DFT results

When BeGeN2 (I-42d, No. 122) is calculated with PBEsol, the mean atomic volume is 9.3 Å³ per atom.